## otherwise H-covered Si(001)-2×1 with unrebonded SB steps, reaction Ge2H6(g) → Ge2H5* + H* (dissociative adsorption) at two neighbouring atoms of a step's edge (bare Si and bare Si), 4.73 nm² cell
transition-state theory on HSE06-D3(BJ)//r²SCAN+rVV10 results
remark: r2SCAN+rVV10 missed its lab check on barriers; a barrierless path may exist; a spin crossing wasn't calculated
log10 of the rate constant of crossing the barrier in s⁻¹ (from the adsorbed state, 1000 °C): 12.1

## Cl dopant at the O site of amorphous Ga-Zn-O with cation ratio Ga:Zn = 2:1, at an O site originally bonded to Ga at 1.84 Å, Ga at 1.86 Å, Ga at 1.87 Å, Fermi level at the conduction band minimum, against ½Cl2 and ½O2
hybrid DFT (HSE06) results
remark: a learned potential made the glass; not checked against measurements; one site in one model
formation energy (charge +1): 3.71 eV

## an extra Al atom in amorphous Ti47N33O20, relaxed from the largest voids, mean over sites
DFT (r2SCAN) results
remark: a learned potential made the glass
Bader charge of Al (at rest): 2.30 e
Bader volume of Al (at rest): 4.6 Å³
magnetic moment of Al (at rest): 0.0 μB
distance from Al to its nearest atom (at rest): 1.82 Å

## amorphous multicomponent oxide with In, Ga and Zn cations in a mole ratio of 3:2:1, In atom (neighbours O at 2.11, 2.16, 2.17, 2.18 and 2.21 Å; H at 2.00 Å; nearest metal Ga at 3.06 Å; 1.97 Å from the defect) at an O vacancy holding one H (charge 0; as H on metal; the missing O was bonded to 2 In and 1 Ga; nearest metals Ga at 1.9 Å, In at 2.0 Å, In at 2.3 Å, Ga at 3.3 Å and Zn at 3.4 Å)
DFT (r2SCAN) results
remark: not checked against measurements; a learned potential made the glass; it may ionize in a larger cell; this method's Ga and In couplings were 30 to 70% too small in two measured radicals; the isotropic part lacks core polarization; this form is never the stable one in HSE06
isotropic ¹¹⁵In hyperfine coupling: 219 MHz
principal ¹¹⁵In hyperfine value (smallest in size): 204 MHz
principal ¹¹⁵In hyperfine value (middle in size): 206 MHz
principal ¹¹⁵In hyperfine value (largest in size): 247 MHz